DFT results

We ran ωB97M-V/SMD//B3LYP-D4 with no outer waters on Ba(H2PO4)(H2O)8⁺ (aq) (capped square antiprismatic, singlet, ligand bound by 1 phosphoryl O, protonated at phosphoryl O ×2; ligand, in any protonation state: phosphate) and found that its Wiberg bond order between Ba and the ligand's phosphoryl O is 0.05 and its highest Wiberg bond index (WBI) between Ba and a coordinated water molecule is 0.04.